DFT results

We ran DFT-HSE06 on CdInPS (R3m) (uniaxial strain ε = +2.4% along [0001]) and found that its computed smallest valence-to-conduction band gap at the same k-point is 1.416 eV.
We ran r2SCAN+D3(BJ) on Hf2ZrSSe5 (Cm) and found that its formation energy from the elements is -1.61 eV atom⁻¹.
When HfZrAuAg (P4mm) is calculated with optB86b-vdW, the electronic density of states near the Fermi level (within about 0.2 eV) is 0.528 states/eV per atom and the average electron speed at the Fermi level is 4.808 10⁵ m/s.
We ran DFT-PBEsol on Lu2TeSeH2 (P-6m2) and found that its volume is 16.2 Å^3/atom.
When Ca2MgAl6C6 (P-31m) is calculated with DFT-r2SCAN, the volume is 12.5 Å^3/atom.
We ran AM05 on Ti3VC2 (R-3m) (same cell size and shape as Ti3TaC2) and found that its electronic density of states near the Fermi level (within about 0.4 eV) is 0.724 states/eV per atom.
When Mo3N (P6322) (same cell size and shape as Ti3N) is calculated with MACE-MPA-0 (machine-learned potential), the frequency of the lowest Γ-point optical mode (negative values denote imaginary frequencies) is 72.54 cm⁻¹.
When V2AlC (R3m) is calculated with BEEF-vdW, the frequency of the lowest Γ-point optical mode (negative values denote imaginary frequencies) is 182.7 cm⁻¹.
We ran HSE06+BSE on wolframite-type GaTaO4 (uniaxial strain ε = -0.5% along [100]) and found that its n_BSE(589 nm) is 2.266.
When CsSiS3 (P-1) is calculated with DFT-HSE06, the computed smallest valence-to-conduction band gap at the same k-point is 3.517 eV.
We ran DFT-r2SCAN on InGa3N2As2 (R3m) and found that its formation energy from the elements is -0.01 eV atom⁻¹.
We ran DFT-r2SCAN on Cd3Hg2Te5 (R3m) (remark: doubtful: the gap is so narrow that the bands may be inverted) and found that its CBM effective mass is 0.03 m_e.
We ran DFT-PBEsol on NbMoCu2Al4 (P-4m2) and found that its incompressibility is 147 GPa.
We ran r2SCAN+D3(BJ) on SrRu2Ge2 (I4/mmm) and found that its electronic density of states near the Fermi level (within about 0.4 eV) is 0.448 states/eV per atom.
We ran DFT-PBEsol on YOsH6 (R-3m) (remark: doubtful: the result may have an error that comes from the set-up or the analysis) and found that its maximum local spin moment is 0.289 μB.
When TaPt (Cmcm) is calculated with HSE12s, the electronic density of states near the Fermi level (within about 0.2 eV) is 0.562 states/eV per atom and the average electron speed at the Fermi level is 4.208 10⁵ m/s.